Calculated properties

Calculations on the removal of one surface atom as SiI4(g) on partially I-substituted Si(100)-(2×1):H (one H per dimer atom, 6.8 H nm⁻² exchanged for I) (cell area 1.18 nm²) with RPBE//r2SCAN+rVV10 (remark: not checked against measurements; an upper bound) yield a removal energy (at the easiest site found, with any ligands taken from the surface) of 3.16 eV. Calculations on the removal of one surface atom as HfBr4(g) on initially adsorbate-free monoclinic HfO2(001) (restructured, HBr uptake of 5.7 molecules nm⁻²) (cell area 1.05 nm²) with HSE06//r2SCAN+rVV10 (remark: not checked against measurements; a rebuilt layer, which a real surface needn't reach; an upper bound) yield a removal energy (at the easiest site found, with any ligands taken from the surface) of 2.74 eV. Calculations on the removal of one surface atom as SiCl(g) on Si0.5Ge0.5(100), with OH on each dimer's Si and H on its Ge, on alternate sides of the row, after replacing 3.3 OH per nm² by Cl (cell area 1.23 nm²) with HSE06//r2SCAN+rVV10 (remark: not checked against measurements; an upper bound; one random arrangement of the alloy) yield a removal energy (at the easiest site found, with any ligands taken from the surface) of 5.53 eV.